Calculated properties

## MgHf2Ir3 (P4/mmm), (110) surface, 8.9 Å film
GGA-PBEsol results
work function φ: 4.45 eV

## Ti2VSn, slab model of the (110) surface, about 12 Å thick (on the ordered crystal's own axes)
HSE results
remark: doubtful: a missing or small moment may come from starting with too little spin, or none
work function φ: 4.59 eV

## (110) Zr2Ti2CrN5 surface (I4mm), 4.4 Å film
GGA-PBEsol results
remark: not the ground state
work function φ: 2.69 eV

## (001) VCoSi surface (Pnma), 6.8 Å film
r²SCAN results
work function φ: 4.43 eV

## (110) NbCu2Zn3 surface (P4/mmm), 8.0 Å film
DFT-LDA results
work function φ: 4.21 eV

## AgSn2Se3 (Immm), (010) surface, 11.4 Å film
r²SCAN results
work function φ: 4.37 eV

## (11-20) In2Ga2PSb3 surface (R-3m), 4.0 Å film
r²SCAN results
work function φ: 4.74 eV

## (10-11) Sc2C surface (R-3m), 14.1 Å film
DFT-LDA results
work function φ: 3.00 eV